HfMoN2 in P-6m2 | DFT (PBE) | lattice constant a 3.005 Å | lattice constant c 5.562 Å | density 11.55 g/cm³ | mean distance to the nearest neighbour 2.202 Å | shortest distance from Hf to its first shell of neighbours 2.267 Å | longest distance from Hf to its first shell of neighbours 2.267 Å